Computed values

## BaCaLi2Bi4 (No. 74)
r2SCAN results
E_f: -0.6 eV per atom

## MnNiN2 (No. 122)
RPA@r2SCAN results
E_f: 0.1 eV per atom

## W3N (No. 182)
MACE-MPA-0 (machine-learned potential) results
E_f: 0.0 eV per atom

## ZrCo5NiGe6 (No. 35)
r2SCAN results
E_f: -0.2 eV per atom

## HfTiN2O (No. 107)
RPA@r2SCAN results
E_f: -2.1 eV per atom

## KP3O8 (No. 12)
TPSS results
E_f: -2.1 eV per atom

## Ti2MnCoSb2 (No. 160)
PBEsol results
E_f: -0.4 eV per atom

## K3CeP2S8 (No. 14)
r2SCAN results
E_f: -1.3 eV per atom

## CrPt2 (I4/mmm)
MS1 results
remark: doubtful: it includes the strain energy of another functional's geometry
E_f: -0.4 eV per atom

## V4CrSe4 (No. 87)
r2SCAN results
E_f: -0.7 eV per atom

## Ti3Sn5 (Pmmm)
AM05 results
remark: doubtful: it includes the strain energy of another functional's geometry
E_f: -0.2 eV per atom

## Ba2RuZnN (No. 123)
PBEsol results
E_f: -0.3 eV per atom

## SrMg2Hg2 (No. 139)
PBEsol results
E_f: -0.4 eV per atom

## Zr4Ir3RhPt4Zn4 (No. 215)
PBEsol results
E_f: -0.7 eV per atom

## Ta4Pt5 (No. 139)
LDA results
remark: doubtful: it includes the strain energy of another functional's geometry
E_f: -0.5 eV per atom

## NbVSe5 (No. 129)
r2SCAN results
E_f: -0.5 eV per atom